Computed values

rev-vdW-DF2 run on Cs3AlF6 (tricesium hexafluoroaluminate) (I4/m) (remark: doubtful) finished: hole effective mass (harmonic mean over directions) = 8.265 m_0
SCAN run on ScInO3 (R-3) finished: hole effective mass (harmonic mean over directions) = 2.294 m_0
r2SCAN+D3(BJ) run on Ga4TeSe2S (P3m1) finished: hole effective mass (harmonic mean over directions) = 0.275 m_0
EV93 run on C8H6Cl4 (P-1) (remark: doubtful) finished: hole effective mass (harmonic mean over directions) = 5.299 m_0
PBEsol run on Fr5BrClI3 (P1), P1-ordered, unlike-pair fraction 40% (remark: doubtful) finished: hole effective mass (harmonic mean over directions) = 1.847 m_0
r2SCAN run on CsLiInBi (R3m) finished: hole effective mass (harmonic mean over directions) = 0.318 m_0, Voigt–Reuss–Hill shear modulus = 10.17 GPa, Young's modulus (Voigt–Reuss–Hill average) = 25.50 GPa, elastic stiffness c11 = 33.34 GPa, elastic stiffness c12 = 11.97 GPa
r2SCAN run on Pb5SnZnS7 (R3m) finished: hole effective mass (harmonic mean over directions) = 0.573 m_0
v2-sregTM run on MgAuF5 (P-1) (remark: doubtful) finished: hole effective mass (harmonic mean over directions) = 3.038 m_0
GLLB-SC run on Al3N2As (Cmc21), +2.25% biaxial strain in the (001) plane finished: hole effective mass (harmonic mean over directions) = 1.089 m_0
WC run on LiLuTe2 (R-3m) finished: hole effective mass (harmonic mean over directions) = 0.337 m_0
HSE06 run on MnC18N5H16O4 (P-1), +1.5% uniaxial strain along [001] (remark: doubtful) finished: hole effective mass (harmonic mean over directions) = 1.842 m_0
r2SCAN run on Ba2OTe (P4/nmm), -3% biaxial strain in the (001) plane finished: hole effective mass (harmonic mean over directions) = 0.495 m_0, median optical transition energy = 6.014 eV, E_strain = 21.19 meV per atom, average in-plane stress (tensile positive) = -3.563 GPa